NaFeF3 in Cmcm by r2SCAN+U shifted to the HSE06 gap -> RI at 589 nm (along a) 1.50, index of refraction for b-polarized light (589 nm) 1.49, refractive index along the c axis at 589 nm 1.49
Ca3NiGa2 in Pnma by DFT (r2SCAN) -> per-atom electron population of the occupied Ni(3d) states 9.0, occupied Ni 3d band centre relative to EF -1.76 eV, per-atom electron population of the occupied Ga(4s) states 1.6, occupied Ga 4s band centre relative to EF -6.10 eV, per-atom electron population of the occupied Ga(4p) states 3.1, occupied Ga 4p band centre relative to EF -1.59 eV
SrRh3Ge2 in P6/mmm by DFT (r2SCAN) -> second-order elastic constant C11 229 GPa, second-order elastic constant C12 69.0 GPa, second-order elastic constant C13 110 GPa, second-order elastic constant C33 295 GPa, second-order elastic constant C44 80.9 GPa
RaSrLaBiO6 in P-1 by DFT (r2SCAN) -> energy above the convex hull 25 meV/atom, cohesive energy Ec 5.20 eV per atom, density ρ 7.47 g cm⁻³, ΔEf with SOC -2.500 eV per atom
LuNi4As2 in P4_2/mnm by DFT (r2SCAN) -> volume-normalized absorption cross section of a small nanosphere in water (400–700 nm) 20 μm²/μm³, volume-normalized absorption cross section of a small nanosphere in water (700–1350 nm) 6.6 μm²/μm³
AuHfN in I4/mmm by DFT (r2SCAN) -> volume-normalized absorption cross section of a small nanosphere in water (400–700 nm) 20 μm²/μm³, volume-normalized absorption cross section of a small nanosphere in water (700–1350 nm) 4.1 μm²/μm³
C3H5NO3 in P2_1/c by r2SCAN+rVV10 -> shear modulus of elasticity 11.4 GPa, Young's modulus E 28.9 GPa, Poisson's ratio (μ) 0.26, density ρ 1.69 g cm⁻³, inverse volume compressibility 17.2 GPa, elastic anisotropy (universal index) 5.2
LiUBr4 in C2/m by hybrid DFT (HSE06) -> theoretical band gap 2.2 eV
V5Mo4Fe in P4/mmm by DFT (r2SCAN) -> bulk modulus K 212 GPa
Li4P2O7 in P-1 by DFT (r2SCAN) -> formation energy per atom -2.5 eV per atom
Fe6Pd12Zn in R-3 by DFT (r2SCAN) -> Fe-3d N(EF) per eV per Fe atom 0.92, Pd-4d N(EF) per eV per Pd atom 0.28, Zn-3d N(EF) per eV per Zn atom 0.010
Rb2Cr2GeSe6 in C2/m by r2SCAN+rVV10 -> total magnetic moment per atom 0.0 μ_B/atom
Sb4O4(SO4)(OH)2 in Pca21 by hybrid DFT (HSE06) -> theoretical band gap 4.7 eV
C12H20CoN2O12 in P-1 by r2SCAN+U+rVV10 -> Vzz at the N nucleus 3.96 ×10²¹ V/m², N-site field-gradient asymmetry parameter 0.05, N quadrupolar coupling constant CQ (absolute value) 1.96 MHz, highest N NQR frequency 1.49 MHz, Vzz at the Co nucleus 10.2 ×10²¹ V/m², Co-site field-gradient asymmetry parameter 0.57
TiCu8Zn2 in C2/m by DFT (r2SCAN) -> theoretical band gap 0.0 eV
Mn2OF3 in Imma by r2SCAN+U -> magnetic polarization J 1.46 T
Sr2Pd5Sn3 in Ibam by DFT (r2SCAN) -> V/N 22 Å³ per atom
Ba2PtCu in P2_1/m by DFT (r2SCAN) -> volume-normalized absorption cross section of a small nanosphere in water (400–700 nm) 20 μm²/μm³, volume-normalized absorption cross section of a small nanosphere in water (700–1350 nm) 8.3 μm²/μm³
RaSr2S3 in P-3m1 by hybrid DFT (HSE06) -> theoretical minimum direct energy gap 3.59 eV, theoretical band gap with SOC 3.21 eV, theoretical minimum vertical band gap in the presence of SOC 3.49 eV
Mg2ZrRh4Sn in P4/mmm by DFT (r2SCAN) -> optical reflectivity R at 450 nm 49 %, optical reflectivity R at 550 nm 52 %, optical reflectivity R at 633 nm 52 %, optical reflectivity R at 650 nm 53 %
Dy2Ni2In in Cmmm by DFT (r2SCAN) -> unscreened plasma frequency 4.43 eV, root mean square (RMS) electron velocity on the Fermi surface 5.40 ×10⁵ m/s, ρλ 14.3 ×10⁻¹⁶ Ω m², ωp,min 2.75 eV, highest plasma frequency ωp in any direction 5.29 eV, ρλ along the most favorable axis 10.1 ×10⁻¹⁶ Ω m²
Ba2MnHfTe5 in Cmc21 by r2SCAN+rVV10 -> m*h,∥c 0.81 mₑ, hole effective mass along b 1.2 mₑ, effective hole mass parallel to a 1.9 mₑ
Na2Ce2Br7 in Imm2 by r2SCAN+U -> effective hole mass parallel to a 20 mₑ
sinnerite (Cu6As4S9) by DFT (r2SCAN) -> second-order elastic constant C44 32.2 GPa, second-order elastic constant C55 26.0 GPa, second-order elastic constant C66 26.7 GPa, second-order elastic constant C14 -0.3 GPa, second-order elastic constant C15 -0.6 GPa, second-order elastic constant C16 0.0 GPa
Zr5BN4 in I4/m by DFT (r2SCAN) -> mean Bader effective charge QB of Zr 1.96 e, mean Bader effective charge QB of B -2.07 e, mean Bader effective charge QB of N -1.93 e
Ag2ZnGaS4 in I-4 by DFT (r2SCAN) -> colour parameter L* 41, redness (a*) 0.00, CIE b* -9, C* (CIELAB color) 9
NaPbCuS2 in P2/c by DFT (r2SCAN) -> energy above the convex hull 64 meV/atom, cohesive energy Ec 3.43 eV per atom, density ρ 4.93 g cm⁻³, ΔEf with SOC -0.640 eV per atom
red bronze KMo3O9 in C2/m by r2SCAN+U -> formation energy per atom -2.0 eV per atom
Rb4H2ClF in P2/m by r2SCAN+rVV10 -> Vzz at the Cl nucleus 0.65 ×10²¹ V/m², Cl-site field-gradient asymmetry parameter 0.11, Cl quadrupolar coupling constant CQ (absolute value) 1.28 MHz, highest Cl NQR frequency 0.640 MHz, Vzz at the F nucleus -0.33 ×10²¹ V/m², F-site field-gradient asymmetry parameter 0.25
MgNiGe2O6 in C2/c by r2SCAN+U -> bulk modulus K 139 GPa
Zr3Pd2Al4 in C2/m by DFT (r2SCAN) -> imaginary part of the interband dielectric function at 3 eV 11, imaginary part of the interband dielectric function at 5 eV 12
Pd6ZnAl3 in P2_1/m by DFT (r2SCAN) -> per-atom electron population of the occupied Pd(4d) states 9.4, occupied Pd 4d band centre relative to EF -3.50 eV, per-atom electron population of the occupied Zn(3d) states 10, occupied Zn 3d band centre relative to EF -7.52 eV, per-atom electron population of the occupied Al(3p) states 2.1, occupied Al 3p band centre relative to EF -4.15 eV